First-principles data

Compound & Space group & System & Functional & Remark & Isotropic ⁵⁷Fe hyperfine coupling a [MHz] & Axial ⁵⁷Fe hyperfine coupling b (A∥ = a + 2b) [MHz] \\
\hline
monoclinic ZrO$_2$ & P2$_1$/c & Fe$_{\mathrm{Zr}}$, charge +2, spin 3, about C1 symmetry, nucleus: Fe with 6 O at 1.80 to 2.21 Å, part of the defect and with the most spin & PBEsol on HSE06 geometries & transition-metal guests' couplings missed their lab check; not a gapped ground state in this method; the orbital term is left out, and may be large & -7.39 & 2.53 \\
m-HfO$_2$ & - & Fe$_{\mathrm{Hf}}$, charge 0, spin 2, about C1 symmetry, nucleus: Fe with 6 O at 1.82 to 2.26 Å, part of the defect and with the most spin & r2SCAN on HSE06 geometries & transition-metal guests' couplings missed their lab check; the ground state is unsure; the orbital term is left out, and may be large & -13.5 & 3.05 \\
alpha-Al2O3 & R-3c & Fe on Al's site, charge -1, spin 2, about C1 symmetry, nucleus: Fe with 6 O at 1.95 to 2.16 Å, part of the defect and with the most spin & DD-PBE0 on HSE06 geometries & transition-metal guests' couplings missed their lab check; the orbital term is left out, and may be large & -21.4 & 5.87 \\
Si-I & - & nearest-neighbor Al$_{\mathrm{Si}}$–Fe$_{\mathrm{i}}$ pair, charge 0, spin 3/2, about Cs symmetry, nucleus: Fe with 9 Si at 2.45 to 2.80 Å and 1 Al at 2.46 Å, part of the defect and with the most spin & r2SCAN on HSE06 geometries & transition-metal guests' couplings missed their lab check; the orbital term is left out, and may be large & -10.2 & 1.87 \\
rutile TiO2 & P42/mnm & Fe on Ti's site, charge 0, spin 2, about D2h symmetry, nucleus: Fe with 6 O at 1.87 to 2.06 Å, part of the defect and with the most spin & r2SCAN on HSE06 geometries & transition-metal guests' couplings missed their lab check; the orbital term is left out, and may be large & -11.7 & 3.37 \\
wurtzite GaN & P63mc & Fe on Ga's site next to a vacancy of N, charge +2, spin 2, about Cs symmetry, nucleus: Fe with 3 N at 1.93 Å, part of the defect and with the most spin & DD-PBE0 on HSE06 geometries & transition-metal guests' couplings missed their lab check; the orbital term is left out, and may be large & -14.9 & -3.38 \\
α-quartz SiO$_2$ & - & Fe$_{\mathrm{Si}}$, charge -2, spin 2, about C2 symmetry, nucleus: Fe with 4 O at 1.95 Å, part of the defect and with the most spin & DD-PBE0 on HSE06 geometries & transition-metal guests' couplings missed their lab check; the orbital term is left out, and may be large & -21.5 & 6.09 \\
4H-SiC & P6$_3$mc & Fe$_{\mathrm{Si}}$, 4H polytype, charge +2, spin 1, on the hexagonal site of Si, about C3v symmetry, nucleus: Fe with 4 C at 1.91 Å, part of the defect and with the most spin & DD-PBE0 on HSE06 geometries & transition-metal guests' couplings missed their lab check; may be spin-contaminated; the orbital term is left out, and may be large & -8.40 & 0.02 \\
rutile SnO$_2$ & P4$_2$/mnm & Fe$_{\mathrm{Sn}}$, charge 0, spin 2, about D2h symmetry, nucleus: Fe with 6 O at 1.91 to 2.06 Å, part of the defect and with the most spin & HSE06 & transition-metal guests' couplings missed their lab check; the orbital term is left out, and may be large & -17.3 & 2.73 \\
beta-Ga2O3 & C2/m & Fe on Ga's site next to interstitial H, charge +1, spin 5/2, on the Ga site with 6 O at a mean 2.00 Å, about Cs symmetry, nucleus: Fe with 6 O at 1.92 to 2.16 Å, part of the defect and with the most spin & r2SCAN on HSE06 geometries & transition-metal guests' couplings missed their lab check; the orbital term is left out, and may be large & -15.8 & -0.17 \\
bixbyite In$_2$O$_3$ & Ia$\bar{3}$ & Fe$_{\mathrm{In}}$, charge +1, spin 2, on the In site with 6 O at a mean 2.19 Å, about C2 symmetry, nucleus: Fe with 6 O at 1.87 to 2.15 Å, part of the defect and with the most spin & PBEsol on HSE06 geometries & transition-metal guests' couplings missed their lab check; the orbital term is left out, and may be large & -11.8 & 3.22 \\